orthorhombic molybdenum vanadium rhenium sulfide Mo2VReS8 [No. 44]
functional: MACE-MPA-0 (machine-learned potential)
remark: doubtful: it includes the strain energy of another functional's geometry
E_f: -0.74 eV per atom